Computed values

ordered W₀.₂₅Mo₀.₇₅N (space group C2/m, no. 12) (under uniaxial strain of +3% in the [010] direction) was studied in PET-OMat-S (machine-learned potential), where its ΔE vs. the undeformed cell equals 10.68 meV/atom and its longitudinal stress in uniaxial tension (+) or compression (−) equals 10.89 GPa.
Within DFT (PBE), Hf₂YKO₆ (space group Amm2, no. 38) is found to have a volume of 14.0 A^3/atom.
FeBi₂LaO₆ (space group R3, no. 146) was studied in DFT (r2SCAN) (remark: doubtful), where its effective mass of electrons equals 4.13 m0.
Within SevenNet-l3i5 (machine-learned potential), VTi₆SiC₄ (space group P6̄m2, no. 187) is found to have an elastic stiffness coefficient c44 of 61.85 GPa, a Poisson's ratio (Hill) of 0.301, an isotropic aggregate VP of 7.769 km/s, an isotropic aggregate VS of 4.143 km/s and a Debye temperature from elastic constants of 597.6 K.
Within DFT (PBE), Si₆GeSn₅ (space group P3m1, no. 156) ((0001) biaxial strain, ε = -1%) is found to have a volume of 26.4 A^3/atom.
ZnCdMgO₃ (space group Cm, no. 8) was studied in SevenNet-l3i5 (machine-learned potential), where its volume equals 13.7 A^3/atom.
NiIrMnNb (space group Pmm2, no. 25) (uniaxially strained by +1% along [100], zero transverse strain) was studied in DFT (PBEsol), where its net magnetization equals 0.00 μ_B/atom.
Within DFT (PBEsol), SnGeSi6 (space group Amm2) is found to have a calculated energy gap of 0.00 eV.